Simulation summary

Task: estimate the binary-encounter-Bethe (BEB) theory on Hartree-Fock orbitals with an ωB97M-V threshold result for gaseous BCl3(OH2) (name: aquatrichloroboron) (remark: this method missed its lab check).
Answer: maximum total electron-impact ionization cross section 13.2 Å²

Task: estimate the r2SCAN meta-GGA result for an O atom (neighbours Zn at 2.02 Å (which has 4 O), In at 2.15 Å (4 O), In at 2.27 Å (6 O), In at 2.32 Å (3 O); 4.35 Å from the defect) at an O vacancy holding one H (charge 0; as H on metal; the missing O was bonded to 3 In and 1 Zn; nearest metals Zn at 1.8 Å, In at 2.2 Å, In at 2.4 Å, In at 2.4 Å and Ga at 3.7 Å) in am-InGaZnO4 (remark: not checked against measurements; a learned potential made the glass; it may ionize in a larger cell; this form is never the stable one in HSE06).
Answer: isotropic component of the ¹⁷O hyperfine tensor -82.0 MHz, principal value of A(¹⁷O) with the smallest magnitude -74.0 MHz, intermediate-magnitude principal value of the ¹⁷O hyperfine tensor -74.0 MHz and largest-magnitude ¹⁷O A-tensor principal component -98.0 MHz

Q: What does r2SCAN meta-GGA give for an O atom (bonded to 2 In, 1 Ga and 1 Zn; 2.86 Å from the defect) at an O vacancy (charge +2; the missing O was bonded to 2 In, 1 Ga and 1 Zn; nearest metals In at 2.4 Å, In at 2.5 Å, Ga at 2.6 Å, Zn at 2.9 Å and Zn at 3.0 Å) in amorphous In-Ga-Zn-O (In:Ga:Zn = 3:2:1) (remark: such values missed their lab check; a learned potential made the glass)?
A: The ¹⁷O QCC (C_Q) is -2.23 MHz and the asymmetry η_Q of the quadrupole coupling tensor is 0.55.

Task: estimate the RPBE on r2SCAN geometries result for Bi on N's site in Ta4N5 (space group I4/m) (the lowest of the inequivalent sites, rich limits set by the pure elements or spontaneous vacancies, ignoring other compounds) (remark: not checked against measurements).
Answer: solution energy of Bi under Ta-rich conditions, relative to bulk Bi 6.68 eV and solution energy of Bi under N-rich conditions, relative to bulk Bi 8.10 eV

Task: estimate the harmonic transition-state theory on RPBE//rev-vdW-DF2 result for the reaction Rh(CH2CHCHCH2)(Cp)* → Rh(CH2CHCHCH2)* + (Cp)* on Rh(111) precovered with 7.6 CO per nm² (1.57 nm² cell) (remark: an adsorbate's ring lies on the surface, and has nearly left its metal; may be too fast, as any rise to the separated fragments isn't counted; the reactant is unbound in this method, so this means little).
Answer: log10(k_f/s⁻¹) at 200 °C 13.0, log10(k_f/s⁻¹) at 300 °C 13.1 and log10(k_f/s⁻¹) at 400 °C 13.1

Q: What does harmonic transition-state theory on rev-vdW-DF2 give for the BH3* → BH2* + H* step on an Ru(10-15) slab with 2.4 Me-amd per nm² already adsorbed (1.69 nm² cell, Me-amd: N,N'-dimethylacetamidinate) (remark: this method missed its lab check on clean surfaces' barriers; any barrier to entering the layer is left out)?
A: The log10(reaction probability per collision from the gas) at 300 °C, site blocking by the layer ignored is 0.0.

Task: estimate the r2SCAN meta-GGA result for the (S(O)–Ca(Hf)) defect complex in monoclinic HfO2 (space group P2_1/c) (in its lowest form at each charge) (remark: not checked against measurements).
Answer: lowest eigenvalue of the elastic dipole tensor in charge state +2, with the Fermi level at the VBM (positive for lattice expansion) 15.4 eV, middle eigenvalue of the elastic dipole tensor, charge state +2, E_F at the valence band maximum (positive for lattice expansion) 20.3 eV and P_max(q = +2, E_F = E_VBM), largest eigenvalue of the elastic dipole tensor (positive = expansion) 29.9 eV

Task: estimate the ωB97M-V/C-PCM//B3LYP-D4 result for the aqueous cleavage of the Si-Si bond of SiH2-SiH2 in the ring SiH2(SiH2)5 (a cluster model of amorphous silicon) by HF (3 further explicit waters, etchant at 1 mol/L, associative path) (remark: this method missed its lab check; the change with temperature is unreliable).
Answer: log10 k (Eyring, per bond, k in s⁻¹, 80 °C, 1 M etchant) -4.8

Task: estimate the r2SCAN+rVV10 with HSE06 band edges result for B(S) in 1T-HfS2 (remark: a charge may not be stable; a further charge may be stable).
Answer: lower limit of the stable charge states -3 e

Q: What does HSE06 hybrid DFT give for the Si-site vacancy in the interface region of SiO2 on a 4H-SiC(1-100) substrate (5.6 Å into the 4H-SiC from interface 2, at a site bonded to 4 C) (remark: one site in one model; the defect moves or rebonds away from this site; this method missed its lab check)?
A: The Fermi level above the amorphous SiO2 VBM at which charge states +1 and -1 have equal formation energy is 4.56 eV and the (+1/-1) charge transition level below the CBM of amorphous SiO2 is 2.91 eV.

Q: What does RPBE on r2SCAN geometries give for Os(i) in orthorhombic Ni2Si (space group Pnma) (remark: not checked against measurements; it pushes an atom of Ni off its site)?
A: The Os defect formation energy (reference: elemental bulk Os) is 3.38 eV.

Task: estimate the HSE06 hybrid DFT result for the (Hf(Al)–Ca(Al)) defect complex in alpha-Al2O3 (space group R-3c) (charge +2, spin 1, about C1 symmetry, nucleus: O with 4 Al at 1.88 to 2.16 Å and 1 O at 2.13 Å, 7.15 Å from the atom with the most spin).
Answer: ¹⁷O hyperfine coupling (A_xx + A_yy + A_zz)/3 -29.4 MHz, ¹⁷O anisotropic HFCC A_aniso (A∥ = A_iso + 2A_aniso) -39.4 MHz, oxygen-17 quadrupole coupling constant (QCC) -8.17 MHz, asymmetry of the EFG tensor 0.39, Voronoi spin population of the atom 0.477 electrons and PAW-sphere s spin population of the atom 0.011 electrons

Task: estimate the rev-vdW-DF2//r2SCAN+rVV10 result for the removal of one surface atom as MgCl2(g) on hydroxylated (111) face of MgO carrying 13.1 bridge-bonded OH groups per square nanometer, onto which 4.4 HCl per square nanometer have been adsorbed (0.92 nm² cell) (remark: not checked against measurements; a rebuilt layer, which a real surface needn't reach; an upper bound).
Answer: removal energy at the easiest site found, with any ligands taken from the surface 3.55 eV

Task: estimate the r2SCAN meta-GGA result for Mn-substituted GaN (P63mc, Ga-site dopant fraction 2.78%, dopant concentration 1.2×10²¹ cm⁻³) (periodic array of neutral dopants, at the undoped r2SCAN lattice, site symmetry 3m, no spin-orbit coupling) (remark: not checked against measurements).
Answer: manganese character of the conduction band edge 0.5 % and conduction band edge spin splitting (minority minus majority) 0.021 eV

Q: What does r2SCAN-D4/SMD//B3LYP-D4 give for Si–N bond cleavage in Si(OH)3-N(CH3)SiH3 (a cluster model of SiCN) by HF in aqueous solution (3 further explicit waters, etchant at 1 mol/L, associative path) (remark: this method missed its lab check; ωB97M-V's Si-N barriers are far below those from measured etch rates)?
A: The ΔG‡ at 25 °C (maximum rise in G from the reactants or any prior minimum) is 31.3 kJ mol⁻¹ and the log10 k (Eyring, per bond, k in s⁻¹, 25 °C, 1 M etchant) is 7.3.

Q: What does rev-vdW-DF2 give for the band of the antisymmetric N-H stretch of NH2 bonded to Al and Hf (one mode per cell) at the reacting site before the step N-H* + N-Hf(NH2)3* → (N)2Hf(NH2)2* + NH3 (earlier: HfCl4 binds at N-H and loses Cl as HCl, then NH3 replaces the grafted group's Cl with NH2, releasing HCl (three times)) on AlN(10-10) with NH2 and H coadsorbed one per site on all first-layer Al and N atoms respectively (0.9 nm² cell)?
A: The mean length of the bonds involved in the stretch is 1.027 Å.

Q: What does rev-vdW-DF2 give for HCHO(ads) → HCO(ads) + H(ads) on Al/Cu-terminated η2-CuAl(001) in the b < c < a axis setting (remark: this method missed its lab check)?
A: The forward activation barrier from the adsorbed reactant is 0.84 eV and the energy of the activated complex relative to the reactant in the gas phase is -1.34 eV.

Task: estimate the rev-vdW-DF2 result for the cleavage of SiH3Cl* into SiH3* and Cl* on the (100) face of Co/Si-terminated CoSi predosed with 0.6 iPr-dad per square nanometre (1.56 nm² cell, iPr-dad: 1,4-diisopropyl-1,4-diazabutadiene) (remark: this method missed its lab check on clean surfaces' barriers; the clean surface's value is doubtful; the clean surface's cell may differ in width).
Answer: change in transition-state energy from the clean surface, with both energies relative to the gas -0.19 eV

Task: estimate the DD-r2SCAN result for the (Vac(Si)–P(Si)) defect complex in alpha-quartz SiO2 (in its lowest form at each charge) (remark: depends on the cell's size; the supercell may bias an open shell's anisotropy; not checked against measurements).
Answer: sensitivity of the defect formation energy to biaxial tensile strain in the (001) plane, charge state +1, electron chemical potential at the VBM -40 meV/%, minimum ∂E_form/∂ε over orientations, uniaxial tension along [100] with lateral relaxation, charge state +1, Fermi level at E_v -105 meV/% and formation energy change per unit tensile strain under [100] uniaxial stress, highest value over orientations, q = +1, E_F at the valence band maximum 41 meV/%

Q: What does r2SCAN meta-GGA give for Ir(In) in InP (charge +2, atom: In with 4 P at 2.54 to 2.66 Å, 4.1 Å from the defect)?
A: The ground-state q_Bader(In) is 0.81 e and the Bader charge difference Δq of In (defective minus pristine crystal) is -0.01 e.

Q: What does r2SCAN+rVV10//rev-vdW-DF2 give for the reaction Sc(Me-amd)Cp2* → Sc(Me-amd)(Cp)* + (Cp)* on Al/Sc-terminated Al3Sc(111) precovered with 6.9 CH3 per nm² (2.03 nm² cell, Me-amd: N,N'-dimethylacetamidinate) (remark: the same calculation in rev-vdW-DF2 missed its lab check on clean surfaces' barriers; only an estimate, as no saddle converged)?
A: The forward activation barrier from the adsorbed reactant is 1.96 eV and the energy of the activated complex relative to the reactant in the gas phase is 1.24 eV.

Q: What does binary-encounter-Bethe (BEB) theory on G0W0 levels//ωB97X-D3(BJ) give for gaseous AlH2(NH3) (name: amminedihydridoaluminium) (remark: not checked against measurements)?
A: The total electron-impact ionization cross section at 50 eV is 8.21 Å², the total electron-impact ionization cross section at 70 eV is 8.07 Å², the total electron-impact ionization cross section at 100 eV is 7.41 Å², the total electron-impact ionization cross section at 200 eV is 5.46 Å², the total electron-impact ionization cross section at 500 eV is 3.04 Å² and the total electron-impact ionization cross section at 1000 eV is 1.81 Å².

Task: estimate the r2SCAN+rVV10 result for the reaction H2O → OH* + H* (dissociative adsorption) on pristine Au(111) surface (1.16 nm² cell).
Answer: Bader charge of the reacting Au atom at the transition state 0.14 e, Bader charge of the reacting O atom at the transition state -1.04 e and Bader charge of the reacting H atom at the transition state 0.17 e

Q: What does HSE06 hybrid DFT give for the (Vac(Si)–Ti(Hf)) defect complex in zircon-type HfSiO4 (charge -1, spin 1/2, about C2v symmetry, nucleus: Si with 4 O at 1.62 to 1.64 Å, 3.36 Å from the atom with the most spin, mean of 2 alike) (remark: the isotropic part lacks core polarization)?
A: The isotropic part of the ²⁹Si hyperfine tensor is 0.18 MHz and the silicon-29 dipolar hyperfine coupling constant (A∥ − A_iso)/2 is -0.38 MHz.

Q: What does r2SCAN with HSE06 band edges give for Br(P) in zinc blende AlP (space group F-43m) (with the pure elements as reservoirs) (remark: not checked against measurements)?
A: The defect formation energy at mid-gap is 1.11 eV and the energetically most favorable charge state, Fermi level halfway between VBM and CBM is 2 e.

Task: estimate the r2SCAN+rVV10 result for the etch step ClF3(g) → ClF2 (on 1 In and 1 O) + F (on 2 In) (ClF3 breaking its Cl-F bond) on bare bixbyite In2O3(111) slab (1.78 nm² cell).
Answer: scissile F–Cl bond length in the transition structure 1.93 Å

Task: estimate the r2SCAN on HSE06 geometries result for Mo(i) in 4H-SiC (4H polytype, charge +2, spin 1, about Cs symmetry, nucleus: Mo with 6 C at 2.13 to 2.30 Å and 6 Si at 2.20 to 2.57 Å, part of the defect and with the most spin) (remark: the ground state is unsure).
Answer: Voronoi spin population of the atom 1.035 electrons

Q: What does LAK on r2SCAN geometries give for an O atom (bonded to 3 Ga; 3.38 Å from the defect) at interstitial H (charge +1; as a hydroxyl; nearest metals Zn at 2.3 Å, Ga at 2.4 Å, Zn at 2.8 Å, Ga at 3.0 Å and Ga at 3.1 Å) in amorphous GaZnO_x (Ga/Zn = 2/1) (remark: such values missed their lab check; a learned potential made the glass)?
A: The ¹⁷O QCC (C_Q) is 5.96 MHz.

Task: estimate the harmonic transition-state theory on rev-vdW-DF2 result for the SiH3Cl* → SiH2Cl* + H* elementary reaction on Si-terminated PtSi ((011) facet, axes b < a < c) with an Cl precoverage of 6.3 per nm² (1.58 nm² cell) (remark: this method missed its lab check on clean surfaces' barriers).
Answer: log10(k_f/s⁻¹) at 200 °C 4.1, log10(k_f/s⁻¹) at 300 °C 5.3, log10(k_f/s⁻¹) at 400 °C 6.2 and log10(reaction probability per collision from the gas) at 300 °C, site blocking by the layer ignored -8.3

Q: What does a mean-field microkinetic model on optB88-vdW//rev-vdW-DF2 (worse than guessing on published processes) give for the Ir(hfac)(CO)2/O2 thermal ALD process for Ir on Ir(211) (doses: 10 Pa for 2 s then 100 Pa for 10 s, with 5 s purges, hfac: hexafluoroacetylacetonate) (remark: this model missed its lab check; every site acts as a step edge in the model; the precursor already loosens a ligand as it lands; the model has no sink for the precursor's carbon, so any that stays limits growth; crowding rests on a rough rule; self-limited growth; the outcome rests on a by-product's vapour pressure, which is very unsure)?
A: The net number of Ir atoms deposited per unit area per cycle at 400 °C is 4.9 atoms/nm².

Q: What does DFT (PBEsol) give for Al solute at the bcc Mo Σ17(530)[001] STGB (1.15 solute atoms per nm²) (remark: the same calculation in r2SCAN missed its lab check)?
A: The E_seg at the most stable site (reference: most stable site in bulk Mo, negative = bound) is -0.11 eV.

Q: What does r2SCAN meta-GGA give for interstitial Zn in amorphous La2Si2O7 (charge +2, mean over cells) (remark: a learned potential made the glass)?
A: The Bader atomic charge of Zn at the TS of the hop is 1.29 e, the total spin magnetic moment at the top of the migration barrier is 0.0 Bohr magnetons, the d_min(Zn–X), X = any atom, migration saddle point is 1.89 Å and the strain energy of the glass at the transition state of migration is 2.91 eV.